{"formula": "a-In2O3", "case": "O atom (neighbours In at 2.06 Å (which has 5 O), In at 2.09 Å (5 O), In at 2.13 Å (6 O); 2.43 Å from the defect) at an O vacancy (charge +1; the missing O was bonded to 4 In; nearest metals In at 1.9 Å, In at 2.2 Å, In at 2.3 Å, In at 2.6 Å and In at 3.6 Å)", "xc": "LAK on r2SCAN geometries", "remark": "not checked against measurements; a learned potential made the glass; it may ionize in a larger cell; this form is never the stable one in HSE06", "isotropic component of the ¹⁷O hyperfine tensor [MHz]": -39.8, "smallest-magnitude principal value of the ¹⁷O hyperfine tensor [MHz]": -33.7, "¹⁷O HFC tensor principal value of intermediate magnitude [MHz]": -34.1, "¹⁷O hyperfine tensor eigenvalue of greatest magnitude [MHz]": -51.7}